Formula & Space group & System & Method & Remark & Electronic density of states near the Fermi level (within about 0.4 eV) [states/eV per atom] \\
\hline
filled skutterudite LaFe$_{4}$P$_{12}$ & - & neutral La-on-Fe antisite defect, supercell of 34 atoms & DFT (r2SCAN) & - & 0.131 \\
WGe$_{2}$SiO$_{8}$ & Cmm2, No. 35 & - & DFT (r2SCAN) & - & 0.209 \\
WMo & Pmmm & Zr substituting for W (next to 4 Mo and 4 W), 25% Zr & WC & - & 0.522 \\
Zr2CSn MAX phase & P63/mmc & Ge substituting for Sn, 12.5% Ge & DFT (r2SCAN) & - & 0.340 \\
Ni2AuCuSn4 & P2/m & - & DFT-PBEsol & - & 0.425 \\
Ti$_{3}$IrSi$_{4}$ & Pm, No. 6 & Bi substituting for Si (site 4 of 4), 25% Bi-doped & r2SCAN+D3(BJ)-ATM & - & 0.564 \\
Sc6MgCdC2 & Fm-3m & In substituting for Mg, 1 in 4 & DFT-PBEsol & doubtful & 0.882 \\
PtNi$_{3}$Si$_{4}$ & Pmc2$_{1}$, No. 26 & - & r2SCAN+rVV10 & - & 0.247 \\